Computed values

antipolar Pbca-ZrO2 with 6.25% of the host cations replaced by germanium, polar-phase (001) in-plane lattice, ε∥ = -2%, this phase in its lowest-energy epitaxial orientation, single quasirandom Zr30Ge2O64 supercell
functional: r2SCAN
remark: not checked against measurements
computed band gap (counting any defect levels): 3.87 eV

Pca2_1 ZrO2:(La,Si) with 6.25% La and 3.12% Si on the cation sublattice and 1.56% charge-compensating V_O on the O sublattice, zero external stress, random alloy modelled by one Zr29La2SiO63 SQS
functional: r2SCAN+rVV10
remark: not checked against measurements
computed band gap (counting any defect levels): 4.12 eV

antipolar orthorhombic (Pbca) HfO2 with Zr on 75% of the cation sites, with the dopants filling adjacent cation planes in turn, normal to the polar phase's a axis, supercell of Zr24Hf8O64, σij = 0 for all components
functional: PBEsol
computed band gap (counting any defect levels): 3.87 eV

tetragonal (P42/nmc) HfO2 with In on 6.25% of the cation sites and Nb on 6.25% of the cation sites, stress-free, one quasi-random Hf28In2Nb2O64 cell
functional: HSE06 on r2SCAN+rVV10 geometries
remark: not checked against measurements; the tetragonal cell is distorted, and is tetragonal only on average
computed band gap (counting any defect levels): 4.71 eV

monoclinic P21/c Hf0.5Zr0.5O2 doped with 6.25% Ti on the cation sites, polar-phase (111) in-plane lattice, ε∥ = +2%, this phase in its lowest-energy epitaxial orientation, single quasirandom Hf15Zr15Ti2O64 supercell
functional: HSE06 on r2SCAN+rVV10 geometries
remark: not checked against measurements
computed band gap (counting any defect levels): 4.87 eV

anatase TiO2 with 2 Al for Ti and 2 Cl for O in 8 formula units, lowest arrangement found, stress-free, space group P-1
functional: HSE06 on r2SCAN+rVV10 geometries
remark: not checked against measurements
computed band gap: 3.95 eV

wurtzite AlN with Sc on 41.7% of the cation sites, (0001) film at +1% biaxial strain, one quasi-random Al28Sc20N48 cell
functional: LDA
remark: the same calculation in HSE06 missed its lab check
computed band gap (counting any defect levels): 2.35 eV

180° domain wall on the (21-30) plane in wurtzite MgS, IDB*, kink density 1 per 2.5 cells, wall displacement via kink migration, εxx = εyy = -3% with z along the polar axis
functional: r2SCAN+rVV10
remark: not checked against measurements; small changes of the gap are unreliable
computed band gap (of a single domain, on the supercell's k-mesh): 4.21 eV
computed band gap (with the walls, on the supercell's k-mesh): 4.26 eV
valence band edge relative to a single domain's: -0.02 eV
conduction band edge relative to a single domain's: 0.03 eV

perovskite modification of SrHfO3, 0% biaxial strain in the (001) film plane, Pnma symmetry
functional: DD-PBE0 on r2SCAN+rVV10 geometries
remark: not checked against measurements
computed band gap: 6.38 eV

polar orthorhombic (Pca21) HfO2 with La on 6.25% of the cation sites and Ta on 6.25% of the cation sites, stress-free, one quasi-random Hf28La2Ta2O64 cell, uniform polarization reversal with the polar and spacer layers swapping roles
functional: HSE06 on r2SCAN+rVV10 geometries
remark: another path to the same state is lower
computed band gap (at the transition state): 5.71 eV

polar orthorhombic HfO2 (space group 29) with cation-site Dy at 12.5% and compensating O vacancies on 3.12% of the O sublattice, zero external stress, random alloy modelled by one Hf28Dy4O62 SQS
functional: r2SCAN+rVV10
remark: not checked against measurements; 4f levels left out
computed band gap (counting any defect levels): 4.25 eV

tetragonal (P42/nmc) Hf0.5Zr0.5O2 with Gd on 12.5% of the cation sites, Ti on 6.25% of the cation sites and compensating vacancies on 3.12% of the O sites, stress-free, one quasi-random Hf13Zr13Gd4Ti2O62 cell
functional: HSE06 on r2SCAN+rVV10 geometries
remark: not checked against measurements; the tetragonal cell is distorted, and is tetragonal only on average; 4f levels left out
computed band gap (counting any defect levels): 5.06 eV

P42/nmc polymorph of HfO2 with an overall cation-site Y occupancy of 6.25%, a compensating O-site vacancy fraction of 1.56% and the dopants ordered to fill contiguous cation planes one at a time, perpendicular to the polar polymorph's c axis, supercell of Hf30Y2O63, σij = 0 for all components
functional: HSE06
remark: not checked against measurements; the tetragonal cell is distorted, and is tetragonal only on average
computed band gap (counting any defect levels): 6.19 eV

anatase TiO2, (001) film clamped to the lattice of CaRuO3, space group I41/amd
functional: DD-PBE0 on r2SCAN+rVV10 geometries
remark: not checked against measurements
computed band gap: 3.38 eV

180-degree domain wall lying in (010) in ferroelectric Pca21 ZrO2, keeping the tetragonal pattern, polar layers in register, biaxial ε = +1% transverse to the polar axis
functional: HSE06 on r2SCAN+rVV10 geometries
remark: not checked against measurements
computed band gap (of a single domain, on the supercell's k-mesh): 5.53 eV
computed band gap (with the walls, on the supercell's k-mesh): 5.49 eV
valence band edge relative to a single domain's: 0.07 eV
conduction band edge relative to a single domain's: 0.04 eV

wurtzite GaN with Er on 50% of the cation sites, stress-free, one quasi-random Ga24Er24N48 cell
functional: HSE06
remark: this method missed its lab check; 4f levels left out
computed band gap (counting any defect levels): 2.92 eV

zinc blende AlN with Ca on 25% of the cation sites and Si on 25% of the cation sites, stress-free, one quasi-random Al24Ca12Si12N48 cell
functional: LDA
remark: the same calculation in HSE06 missed its lab check
computed band gap (counting any defect levels): 1.77 eV

wz-AlN:B (8.33 at.% of cations) with B in unbroken [0001] columns, supercell of Al44B4N48, σij = 0 for all components
functional: HSE06 on r2SCAN+rVV10 geometries
remark: this method missed its lab check
computed band gap (counting any defect levels): 5.75 eV

tetragonal (P42/nmc) Hf0.25Zr0.75O2 with Ce on 6.25% of the cation sites, stress-free, one quasi-random Zr23Hf7Ce2O64 cell
functional: HSE06
remark: not checked against measurements
computed band gap (counting any defect levels): 4.39 eV

rutile cell of 8 TiO2 formula units with 2 Ti replaced with Dy and 1 O atom removed, most stable configuration found, fully relaxed cell, orthorhombic Imm2
functional: r2SCAN+rVV10
remark: not checked against measurements; 4f levels left out
computed band gap: 2.97 eV

wurtzite GaN with 25% Dy on the cation sublattice, 0 GPa, one Ga36Dy12N48 quasirandom supercell, spatially uniform +P to −P switching through P6_3/mmc
functional: HSE06 on r2SCAN+rVV10 geometries
remark: 4f levels left out
computed band gap (at the transition state): 2.17 eV

polar orthorhombic (Pca21) HfO2 with Sc on 6.25% of the cation sites and compensating vacancies on 1.56% of the O sites, (111) film at +3% biaxial strain, one quasi-random Hf30Sc2O63 cell
functional: r2SCAN+rVV10
remark: not checked against measurements
computed band gap (counting any defect levels): 4.04 eV

polar orthorhombic (Pca21) ZrO2 with Si on 6.25% of the cation sites, clamped to the polar phase's (001) plane at +3% biaxial strain, in its own lowest orientation, one quasi-random Zr30Si2O64 cell
functional: HSE06 on r2SCAN+rVV10 geometries
remark: not checked against measurements; the best-oriented polar phase is strongly distorted
computed band gap (counting any defect levels): 5.56 eV

monoclinic P21/c Hf0.5Zr0.5O2 doped with 6.25% Si on the cation sites, polar-phase (111) in-plane lattice, ε∥ = +3%, this phase in its lowest-energy epitaxial orientation, single quasirandom Hf15Zr15Si2O64 supercell
functional: r2SCAN
remark: not checked against measurements
computed band gap (counting any defect levels): 4.36 eV

(Er, Ta) co-doped anatase TiO2 (1 Er_Ti + 1 Ta_Ti in 8 f.u.), lowest in energy of the arrangements tried, cell shape and volume relaxed, space group P1
functional: HSE06 on r2SCAN+rVV10 geometries
remark: not checked against measurements; 4f levels left out
computed band gap: 3.64 eV

wurtzite AlN with Nd on 8.33% of the cation sites, stress-free, one quasi-random Al44Nd4N48 cell
functional: PBEsol
remark: the same calculation in HSE06 missed its lab check; 4f levels left out
computed band gap (counting any defect levels): 3.16 eV

I8Pt3 (P41212, tetragonal)
functional: RPBE//rev-vdW-DF2
remark: on a k-mesh that can miss the band edges
computed band gap: 0.67 eV

antipolar orthorhombic (Pbca) ZrO2 with Al on 6.25% of cation sites, compensating vacancies on 1.56% and uncompensated vacancies on 3.12% of O sites, zero external stress, random alloy modelled by one Zr30Al2O61 SQS
functional: PBEsol
remark: not checked against measurements
computed band gap (counting any defect levels): 1.07 eV

wurtzite AlN with 27.1% Sc on the cation sublattice, 0 GPa, one Al35Sc13N48 quasirandom supercell, spatially uniform +P to −P switching through P6_3/mmc
functional: HSE06 on r2SCAN+rVV10 geometries
computed band gap (at the transition state): 3.15 eV

polar orthorhombic (Pca21) HfO2 with Al on 6.25% of the cation sites and compensating vacancies on 1.56% of the O sites, (001) film at +1% biaxial strain, one quasi-random Hf30Al2O63 cell, lowest unconstrained path found for polarization reversal in 32 formula units
functional: HSE06 on r2SCAN+rVV10 geometries
computed band gap (at the transition state): 5.37 eV

wurtzite GaN, (0001) film at -2% biaxial strain
functional: HSE06 on r2SCAN+rVV10 geometries
remark: this method missed its lab check
computed band gap: 3.35 eV

wurtzite GaN with 4.17% Sb on the cation sublattice, cell relaxed to zero stress, single Ga46Sb2N48 SQS, lowest-energy polarization inversion path found with no imposed uniformity, 48 f.u.
functional: HSE06 on r2SCAN+rVV10 geometries
remark: the saddle is unconfirmed
computed band gap (at the transition state): 1.95 eV